Simulation summary

Within PET-OMat-S (machine-learned potential), Ir2Ti (Cmmm) is found to have a softest optical mode frequency at q = 0 (negative if unstable) of 77.65 cm-1.
SnZrHfS6 (Cm) (+1% biaxial strain parallel to (001)) was studied in r²SCAN+D3(BJ), where its softest optical mode frequency at q = 0 (negative if unstable) equals 50.78 cm-1.
Sn2AgYS4 (P2/m) was studied in LDA, where its softest optical mode frequency at q = 0 (negative if unstable) equals -28.42 cm-1.
Within AM05, Sn2GeSi (Pmm2) is found to have a softest optical mode frequency at q = 0 (negative if unstable) of 52.14 cm-1.
BaScSn (P4/nmm) was studied in PBEsol, where its softest optical mode frequency at q = 0 (negative if unstable) equals 68.75 cm-1, its phonon-limited basal-plane resistivity at 300 K equals 94.85 μΩ·cm, its c-axis electron-phonon resistivity at 300 K equals 68.11 μΩ·cm, its e-ph coupling constant equals 0.388 and its electron mean free path at 300 K equals 2.844 nm.
MgGeO3 (C2/m) was studied in PBEsol, where its softest optical mode frequency at q = 0 (negative if unstable) equals 103.4 cm-1, its average ε_∞ equals 3.470, its κ_l,avg (300 K) equals 20.51 W/m-K, its average κ_L at 300 K (isotopically pure) equals 21.25 W/m-K and its polarization-averaged long-wavelength refractive index equals 1.863. In the lab, MgGeO3 (phase not stated) shows a refractive index of 1.741 (at 589 nm, least principal value).
Na3TeO4Cl (P-43m) was studied in PBEsol, where its softest optical mode frequency at q = 0 (negative if unstable) equals 87.78 cm-1, its average ε_∞ equals 2.909, its polarization-averaged long-wavelength refractive index equals 1.706 and its linear birefringence (e-ray index minus o-ray index) equals 0.000.
InGa5Se5S (Cm) (at 4 GPa) was studied in rVV10, where its softest optical mode frequency at q = 0 (negative if unstable) equals 50.56 cm-1.
B1 CdSe (+1% biaxial strain parallel to (001)) was studied in HSE06, where its softest optical mode frequency at q = 0 (negative if unstable) equals 63.78 cm-1.
Within PBEsol, hexagonal CrSi2 is found to have a softest optical mode frequency at q = 0 (negative if unstable) of 205.3 cm-1.
BeKN (Cmce) was studied in r2SCAN, where its softest optical mode frequency at q = 0 (negative if unstable) equals 82.21 cm-1, its κ_l,avg (300 K) equals 8.529 W/m-K and its average κ_L at 300 K (isotopically pure) equals 8.594 W/m-K.
RbC (P-62m) was studied in r2SCAN, where its softest optical mode frequency at q = 0 (negative if unstable) equals -34.22 cm-1, its average ε_∞ equals 2.639, its polarization-averaged long-wavelength refractive index equals 1.625 and its linear birefringence (e-ray index minus o-ray index) equals 0.087.
Sn2HgPb2S5 (R-3m) was studied in LDA, where its softest optical mode frequency at q = 0 (negative if unstable) equals 38.06 cm-1.
Within r2SCAN, Sn2Ba3O7 (Cmmm) is found to have a softest optical mode frequency at q = 0 (negative if unstable) of 28.08 cm-1, an average ε_∞ of 4.087 and a polarization-averaged long-wavelength refractive index of 2.022.
Bi3Pd2Fe2Zr4Sb (C2) was studied in r2SCAN, where its softest optical mode frequency at q = 0 (negative if unstable) equals 75.50 cm-1.
Within r2SCAN, MoNi6Zn (P4/mmm) (on the lattice of MoPd6Zn) is found to have a softest optical mode frequency at q = 0 (negative if unstable) of 41.55 cm-1.
Within PBEsol+SOC, Zr3Sn (Pm-3m) is found to have a softest optical mode frequency at q = 0 (negative if unstable) of 149.5 cm-1.
Within MACE-MPA-0 (machine-learned potential), MoVAs2 (P-3m1) is found to have a softest optical mode frequency at q = 0 (negative if unstable) of 180.6 cm-1.
Within PBEsol, Al6CuAgBa2 (R-3m) is found to have a softest optical mode frequency at q = 0 (negative if unstable) of -52.79 cm-1.
Within SevenNet-0 (machine-learned potential), Rh3W (P63/mmc) is found to have a softest optical mode frequency at q = 0 (negative if unstable) of 67.04 cm-1.
Zn2La3Ge (P4/mmm) was studied in SevenNet-l3i5 (machine-learned potential), where its softest optical mode frequency at q = 0 (negative if unstable) equals 49.58 cm-1.
TiAuAgCs2S4 (C222) (under an applied pressure of 1.5 GPa) was studied in r2SCAN, where its softest optical mode frequency at q = 0 (negative if unstable) equals 29.26 cm-1, its average ε_∞ equals 5.155 and its polarization-averaged long-wavelength refractive index equals 2.271.
Within PET-OMat-S (machine-learned potential), Sr2ZnGe3 (Cm) is found to have a softest optical mode frequency at q = 0 (negative if unstable) of 57.40 cm-1.
CdCu2SiSe2Te2 (C2) was studied in r2SCAN, where its softest optical mode frequency at q = 0 (negative if unstable) equals 46.40 cm-1.
Al2InN3 (I-4m2) (under an applied pressure of 20 GPa) was studied in PBEsol, where its softest optical mode frequency at q = 0 (negative if unstable) equals 147.8 cm-1, its κ_l,avg (300 K) equals 104.6 W/m-K, its in-plane (⊥ c) lattice thermal conductivity at 300 K equals 133.7 W/m-K and its average κ_L at 300 K (isotopically pure) equals 105.4 W/m-K.
ZrRb2F4Cl2 (C2/m) was studied in SevenNet-0 (machine-learned potential), where its softest optical mode frequency at q = 0 (negative if unstable) equals 35.69 cm-1.
Hg6S5Se (P3m1) was studied in Stillinger-Weber (force field), where its softest optical mode frequency at q = 0 (negative if unstable) equals 25.41 cm-1.
Within MACE-MPA-0+D3(BJ) (machine-learned potential), Ca5OSe4 (I-4m2) is found to have a softest optical mode frequency at q = 0 (negative if unstable) of 19.69 cm-1.
Within PBEsol, Al3InSb4 (Pmm2) is found to have a softest optical mode frequency at q = 0 (negative if unstable) of 43.56 cm-1, a κ_l,avg (300 K) of 15.25 W/m-K and an average κ_L at 300 K (isotopically pure) of 15.38 W/m-K.
AcK2SbSe4 (P2/m) (cell parameters taken from K2AcSbTe4) was studied in r2SCAN, where its softest optical mode frequency at q = 0 (negative if unstable) equals -106.9 cm-1, its average ε_∞ equals 6.221 and its polarization-averaged long-wavelength refractive index equals 2.494.
Mn2SrSb2 (P-3m1) (+2% biaxial strain parallel to (0001)) was studied in HSE06 (remark: not the ground state; doubtful: it relaxed to a cell whose proportions differ from the given one's by over 8%), where its softest optical mode frequency at q = 0 (negative if unstable) equals 62.30 cm-1.
Within PBEsol, Zn4Ag3Cu (P4/mmm) is found to have a softest optical mode frequency at q = 0 (negative if unstable) of 65.21 cm-1.